Calculated properties

ordered Ge₀.₇₅Sn₀.₂₅O₂ in C2/m, no. 12 was studied in rigid-ion Morse (force field), where its average volume per atom equals 10.0 Å³ per atom.
Within PET-MAD-S 1.6 (machine-learned potential), SrCa₂F₆ in P3̄m1, no. 164 is found to have a lowest optical-branch frequency at the BZ center (negative for an imaginary mode) of 94.44 cm^-1.
Within PBE, Li₂Au₃H₆ in C2/m, no. 12 is found to have a near-Fermi-level density of states (DOS, window half-width ≈ 0.4 eV) of 0.102 states/eV per atom.
Be₂Zn₃S₄Se in R3m, no. 160 (+1.6% axial strain in the [112̄0] direction) was studied in r2SCAN, where its directional harmonic mean hole mass ⟨1/mh*⟩⁻¹ equals 0.535 m_e.
TiCu in P4/nmm, no. 129 (under biaxial strain of -1.5% in the (001) plane) was studied in r2SCAN, where its near-Fermi-level density of states (DOS, window half-width ≈ 0.2 eV) equals 0.548 states/eV per atom and its average band velocity magnitude at EF equals 4.192 10⁵ m/s.
Within r2SCAN, ordered W₀.₅Mo₀.₅O₃ in Cmm2, no. 35 (-1.5% axial strain in the [001] direction) is found to have a maximum distance from Mo to its first-shell neighbors of 1.777 Å and a strain averaged over the two transverse directions of 0.589 %.
Within PBE, ordered ZnSn₀.₅Ge₀.₅O₃ in R3, no. 146 (under biaxial strain of -1.5% in the (101̄0) plane) is found to have an average volume per atom of 10.6 Å³ per atom.
Within PBE+D3(BJ), SiO₂ in Pnma, no. 62 (under 8 GPa pressure) is found to have a density ρ of 3.460 g cm⁻³, a mean nearest-neighbour distance of 1.661 Å and a shortest interatomic distance involving Si of 1.625 Å. Experiment gives SiO2 (amorphous, fused quartz glass) at ambient pressure a density of 2.2 g/cm³ (293 K).